Computed values

According to GGA-PBE, AlAs2In2Sb (I-4m2, #119) (-1% biaxial strain in the (001) plane) has a strain perpendicular to the (001) plane of 1.051 %. According to PBEsol+U, AlO (F-43m) has a D(E) averaged from about 0.4 eV below to about 0.4 eV above EF of 0.371 states/eV per atom. According to GGA-PBEsol, ordered NiGe0.125Si0.875 (Pm, #6) (+3% biaxial strain in the (100) plane) has a D(E) averaged from about 0.4 eV below to about 0.4 eV above EF of 0.323 states/eV per atom, an elastic strain energy of 13.03 meV per atom and an average in-plane stress (σxx + σyy)/2 (tensile > 0) of 5.499 GPa. According to GGA-PBE, In2GaAlP4 (P-4m2) (on the lattice of In2GaAlAs4) has a K0 of 38 GPa. At the GGA-PBEsol level, Al13Os4 (C2/m, #12) shows a computed energy band gap of 0.00 eV. Experimentally, Al13Os4 (C2/m) has a band gap of 0 eV (a metal, no gap). At the Tersoff (force field) level, O2Si (P6_222, #180) (+0.8% biaxial strain in the (11-20) plane) shows an elastic strain energy of 0.861 meV per atom and an average in-plane stress (σxx + σyy)/2 (tensile > 0) of 1.207 GPa. According to PET-OMat-S (machine-learned potential), ordered In0.25Ga0.5Al0.25As (Cm, #8) has a ΔHf of -0.32 eV/atom. At the r2SCAN+D3(BJ) level, BiSbSeTe2 (P1, #1) (+4.5% shear strain between [100] and [001]) shows an elastic strain energy of 4.916 meV per atom and a shear stress τ of 1.044 GPa. At the GGA-PBEsol level, ordered Rb0.5Li0.5TaO3 (Amm2, #38) (remark: doubtful: it includes the strain energy of another functional's geometry) shows a ΔHf of -2.66 eV/atom. According to LDA (VWN), CdI2-type HfS2 (+2% uniaxial strain along [1-100]) has a directional harmonic mean hole mass ⟨1/mh*⟩⁻¹ of 0.626 m₀. According to rVV10+U, KLaO6Zr2 (Amm2, #38) (remark: doubtful) has a CBM effective mass of 0.73 m₀. According to GFN1-xTB (tight binding), ordered Ge0.3Si0.7 (Cm, #8) (+2.4% uniaxial strain along [100]) has a mean atomic volume of 22.9 Å³/atom. According to GGA-PBEsol, HfAgGa2 (P4/mmm) (+3% biaxial strain in the (001) plane) (remark: doubtful) has a D(E) averaged from about 0.2 eV below to about 0.2 eV above EF of 0.342 states/eV per atom. At the AM05 level, Zn4SiS6 (Cc) shows a mean atomic volume of 19.5 Å³/atom. At the GGA-PBEsol level, YBiAl2O6 (I-42m) shows a CBM effective mass of 0.29 m₀. At the PBE+D3(BJ) level, wurtzite GaN (P6_3mc, #186) shows an ε(0) of 10.5. In the lab, it shows a static permittivity of 9 (hexagonal, 298 K).